Calculated properties

LDA run on Al2NP (R3m), neutral Al vacancy (4-fold site), 52-atom cell (remark: doubtful) finished: total magnetization of the cell = 0.331 μ_B, maximum spin magnetic moment on a single atom = 0.138 μ_B